Simulation summary

RPBE//r²SCAN+rVV10 predicts that the reaction O-SiH2(NEt2)* + H2O → O-SiH2(OH)* + HNEt2 (co-reactant's ligand exchange; following O-H* + SiH2(NEt2)2 → O-SiH2(NEt2)* + HNEt2; the grafted Si is bonded to one O of the surface) on a-InGaZnO4 with 6.9 OH/nm² (A = 1.16 nm² per surface cell) (remark: r2SCAN+rVV10 missed its lab check on barriers; a lower path may exist; one patch of a glass that a learned potential made) has an energy barrier measured from the adsorbed state of 0.73 eV, an apparent activation energy (TS relative to the separated reactants) of 0.41 eV, an activation energy of the reverse reaction starting from the adsorbed products of 1.11 eV and an overall energy barrier including desorption (largest rise from any state to a later one) of 0.73 eV. r²SCAN+rVV10 gives the etch step (*Ge)2(*GeH)GeF + HCl(g) → (*Ge)2GeClF + *GeH2 (HCl breaking the Ge-Ge dimer bond) on dimerized Ge(100)-(2×1) with one terminal Ge-H bond per dimer atom (simulation cell of 1.28 nm²) (remark: this method missed its lab check on barriers) an activation energy E_a with respect to the adsorbed reactant state of 1.41 eV, an E(TS) − E(separated reactants) of 1.05 eV and a backward barrier of 1.86 eV. ωB97M-V//r²SCAN+rVV10 predicts that the reaction O-H* + O-Hf(NMe2)3* → (O)2Hf(NMe2)2* + HNMe2 (later ligand exchange; following O-H* + Hf(NMe2)4 → O-Hf(NMe2)3* + HNMe2; the grafted Hf is bonded to one O and one OH of the surface) on a-Ta2O5 with 4.7 OH/nm² (A = 1.27 nm² per surface cell) (remark: r2SCAN+rVV10 missed its lab check on barriers; one patch of a glass that a learned potential made) has an activation barrier from the start of the path of 0.90 eV, an activation energy of the reverse reaction starting from the adsorbed products of 1.33 eV and an overall energy barrier including desorption (largest rise from any state to a later one) of 1.86 eV. HSE06-D3(BJ)//r²SCAN+rVV10 gives the etch step (*Si)SiCl3 + *Si-Cl → *Si-*Si + SiCl4(g), where the two that stay were already bonded before the step (SiCl4 leaving, with a neighbour's Cl; once the site has reacted with 2 HCl) on Si(111) with one Cl on each top Si atom (surface area of 1.15 nm² per cell) (remark: r2SCAN+rVV10 missed its lab check on barriers; includes the strain of a crowded layer) an E_act of 0.45 eV and an E_a,rev (from the adsorbed products) of 0.99 eV. RPBE//r²SCAN+rVV10 predicts that the reaction MoCp2H2 → C10H11Mo* + H* (by C-H scission; MoCp2H2 = bis(cyclopentadienyl)dihydridomolybdenum) on clean Co(0001) surface (A = 0.84 nm² per cell) (remark: r2SCAN+rVV10 missed its lab check on barriers; a higher saddle may lie on the way; crowded by its periodic images; the adsorbed molecule has a nearly broken bond) has a reaction barrier from the adsorbed state of 0.44 eV. ωB97M-V//r²SCAN+rVV10 gives the ligand transfer F* + HCl → Cl* + HF, which hands Cl to a top Si atom (originally bonded to 3 O and 1 F) on amorphous SiO2 with 4.1 F/nm² (surface area of 1.45 nm² per cell) (remark: r2SCAN+rVV10 missed its lab check on barriers; one patch of a glass that a learned potential made) an energy barrier from the adsorbed state of 2.01 eV, an energy of the transition state relative to the isolated reactants of 1.73 eV, an E_a,rev (from the adsorbed products) of 1.49 eV and an overall barrier including desorption (largest rise from any state to a later one) of 2.01 eV. PBE0-D3(BJ) on r²SCAN+rVV10 geometries predicts that the reaction Si-N + NH3 → Si-NH2 + H-N of one molecule with one Si-N bond in vitreous Hf2Si2O5N2 (for the bond that gave the lowest TS in the search) (remark: barely checked against measurements; a learned potential made the glass; probably about 0.2 eV too low, to judge by coupled cluster on molecules; the search is unsure in glasses with a metal; a higher saddle may lie on the way; includes the molecule's move from another atom, where it may react more easily) has a barrier to reaction from the molecule's energetically most favourable state beside the bond of 0.28 eV. HSE06-D3(BJ)//r²SCAN+rVV10 gives the reaction N-AlMe2* + N2H4 → N-AlMe(NHNH2)* + CH4 (co-reactant's ligand exchange; following N-H* + AlMe3 → N-AlMe2* + CH4; the grafted Al is bonded to one N and one NH2 of the surface) on AlN(10-10) with NH2 on every surface Al and H on every surface N, one per atom (A = 0.93 nm² per surface cell) (remark: r2SCAN+rVV10 missed its lab check on barriers; a higher saddle may lie on the way; the saddle covers only part of the step) an energy barrier measured from the adsorbed state of 2.21 eV, an apparent activation energy (TS relative to the separated reactants) of 1.69 eV, an activation energy of the reverse reaction starting from the adsorbed products of 2.34 eV and an overall energy barrier including desorption (largest rise from any state to a later one) of 2.21 eV.